Simulation summary

bare TiN(100), reaction Ru(chd)(CO)3 → C9H7O3Ru* + H* (by C-H scission, on the surface's metal atoms; Ru(chd)(CO)3 = tricarbonyl(1,3-cyclohexadiene)ruthenium) at a full inhibitor layer of butanethiol (bound by BuSH → C4H9S* + ½ H2; 5.6 per nm²), 1.78 nm² cell, gas at 10 Pa | transition-state theory on optB88-vdW//r2SCAN+rVV10 (remark: not checked against measurements; from a constrained structure, not a true saddle; its electronic state is in doubt; the inhibitors move aside, over an unknown barrier; the reference layer relaxed to a lower form; with estimated vibrations) | activation energy of the reaction from the adsorbed state, from the local Arrhenius slope at 250 °C 5.40 eV | common logarithm of the forward reaction rate coefficient (per second, from the adsorbed state) at 250 °C -39.7
α-quartz SiO₂(0001) slab at a geminal hydroxyl coverage of 9.7 OH/nm², etch step (*O)2Si(OH)2 + H2O(g) + H2O(g) → (*O)Si(OH)3 + *OH + H2O(g) (H2O breaking the Si-O back bond, with a second H2O as the proton's relay), computational cell spanning 1.44 nm² in the surface plane | HSE06-D3(BJ)//r2SCAN+rVV10 (remark: r2SCAN+rVV10 missed its lab check on barriers) | energy barrier from the adsorbed reactants to the transition state 2.11 eV | relative TS energy (separated reactants = 0) 1.03 eV | reverse activation barrier with respect to the adsorbed final state 0.68 eV
gaseous IrCl⁺, quartet, cation of: iridium monochloride | ωB97X-D3(BJ) | zero-point energy 0.028 eV | harmonic vibrational wavenumber 451 cm-1
gas-phase reaction Zr(NMe2)3(OtBu) → Zr(NMe2)3(OH) + Me2C=CH2 | transition-state theory on PBE0-D3(BJ) (remark: not checked against measurements) | base-10 logarithm of the high-pressure limiting rate constant (in s⁻¹) at 200 °C -14.2 | base-10 logarithm of the high-pressure limiting rate constant (in s⁻¹) at 300 °C -9.3 | base-10 logarithm of the high-pressure limiting rate constant (in s⁻¹) at 400 °C -5.8